crystal, space group, theory, result
Y2NiPt3Al2, "P3m1, No. 156", DFT (r2SCAN), resistivity times mean free path along worst axis 19.9 ×10⁻¹⁶ Ω m²
SrAu2Ga3, C2/m, DFT (r2SCAN), resistivity times mean free path along worst axis 24.2 ×10⁻¹⁶ Ω m²
Sr2Ir4InGa3, "P-4m2, No. 115", DFT (r2SCAN), resistivity times mean free path along worst axis 45.8 ×10⁻¹⁶ Ω m²
TiAg3, P4/nmm, DFT (r2SCAN), resistivity times mean free path along worst axis 16.8 ×10⁻¹⁶ Ω m²
ScZr2NiCu2In3, "Amm2, No. 38", DFT (r2SCAN), resistivity times mean free path along worst axis 78.3 ×10⁻¹⁶ Ω m²; spin polarisation of current -9 %
Sr2Cu4As3P, P-4m2, DFT (r2SCAN), resistivity times mean free path along worst axis 58.3 ×10⁻¹⁶ Ω m²
SrAu2Zn, "R-3m, No. 166", DFT (r2SCAN), resistivity times mean free path along worst axis 31.3 ×10⁻¹⁶ Ω m²
ZrBe5, "P6/mmm, No. 191", DFT (r2SCAN), resistivity times mean free path along worst axis 20.7 ×10⁻¹⁶ Ω m²
Nb3S5, P1, DFT (r2SCAN), resistivity times mean free path along worst axis 544 ×10⁻¹⁶ Ω m²
Ga2Al2Sn, "P4/mbm, No. 127", DFT (r2SCAN), resistivity times mean free path along worst axis 9.30 ×10⁻¹⁶ Ω m²
Ba8SrAg2, "C2/m, No. 12", DFT (r2SCAN), resistivity times mean free path along worst axis 66.8 ×10⁻¹⁶ Ω m²; spin polarisation of current 20 %
Ni14AlAs, "P4/mmm, No. 123", DFT (r2SCAN), resistivity times mean free path along worst axis 12.2 ×10⁻¹⁶ Ω m²; spin polarisation of current 38 %